Simulation summary

[r²SCAN] CaGeTe2 [#123]: ΔE_f = -0.91 eV atom⁻¹
[r2SCAN+rVV10] half-Heusler BiNiSc: ΔE_f = -0.71 eV atom⁻¹
[r²SCAN] Co11Ge5Mn4 [#166]: ΔE_f = -0.23 eV atom⁻¹
[r²SCAN] V4O7 [P-1]: ΔE_f = -2.67 eV atom⁻¹ [measured: formation enthalpy = -631 kcal/mol, or -2.49 eV/atom (298 K)]